DFT results

InS (indium monosulfide), 2D form, uniaxially strained in-plane by +0.75%, normal to a shortest lattice vector by PBE+SOC (remark: doubtful) -> hole mass (harmonic mean over directions) 3.299 m_e
InGa3S4 in P3m1, on the lattice of InGa3Se4 by PBE+D3(BJ) (remark: doubtful) -> hole mass (harmonic mean over directions) 0.566 m_e